First-principles data

When substitutional lithium on the cadmium site in ordered Cd₀.₂₅Zn₀.₇₅S (space group P-43m, no. 215) (defect formation energy minimized over growth conditions) is calculated with r2SCAN with HSE06 band edges (remark: further charges may be stable), the formation energy with Fermi level in mid gap is -0.06 eV.

When a (110) slab of AuCu3-type YIn₃ (terminated by YIn over 2 In) is calculated with r2SCAN, the work function is 3.5 eV.

We ran r2SCAN on a (100) slab of NbCrP (space group Pnma, no. 62) (terminated by P over Cr) and found that its tensile surface stress averaged over directions is 2.6 N/m.

When substitutional silicon on the germanium site in Ge(SO₃)₂ (space group P2₁/c, no. 14) (defect formation energy minimized over growth conditions) is calculated with r2SCAN with HSE06 band edges (remark: further charges may be stable), the formation energy with Fermi level at valence band top (charge 0) is 0.62 eV.

When a (10-10) slab of Mn₃Sn₂Ge (space group P6/mmm, no. 191) (terminated by a half layer of MnGe over Sn) is calculated with r2SCAN, the work function is 4.4 eV.

We ran r2SCAN+rVV10 with HSE06 band edges on substitutional magnesium on the copper site in Cu₂CdGeTeSe₃ (space group Cm, no. 8) (defect formation energy minimized over growth conditions) (remark: further charges may be stable) and found that its formation energy with Fermi level at valence band top (charge +1) is 0.22 eV and its formation energy with Fermi level at valence band top (charge 0) is 1.01 eV.

When substitutional aluminum on the zinc site in ordered Mg₀.₂₅Zn₀.₇₅Se (space group P-43m, no. 215) is calculated with DD-RSH-CAM, the transition level above valence band (+1/0) is 3.31 eV and the transition level below conduction band (+1/0) is 0.03 eV.

When the random-alloy phase of GeₓPt₁₋ₓO₂ (x = 0.75) (space group P4₂/mnm, no. 136) is calculated with r2SCAN, the mixing energy is 2.8 meV/atom, the interaction parameter is 0.045 eV per shared site, the net spin moment is 0.00 μB/atom, the density is 7.70 g/cm³ and the volume above Vegard's law is 0.3 %.